Simulation summary

crystal & system & theory & remark & position of the vertical 0 → -1 level above the top of the valence band of InP [eV] & energy gained by relaxing the defect in charge state -1 from the geometry of charge state 0 [eV] & position of the vertical -1 → 0 level above the top of the valence band of InP [eV] & energy gained by relaxing the defect in charge state 0 from the geometry of charge state -1 [eV] & configuration-coordinate difference ΔQ between the 0 and -1 charge states [amu^½ Å] \\
\hline
In vacancy near the Al$_2$O$_3$/InP(001) interface with In termination & 3.5 Å into the InP from interface 1, the upper cation-terminated (001) face of InP against Al2O3, at a site bonded to 4 P & HSE & one site in one model; one charge is only metastable; the defect moves or rebonds away from this site; includes a wider rearrangement of the stack; this method missed its lab check & 1.81 & 0.36 & 1.07 & 0.39 & 5.7 \\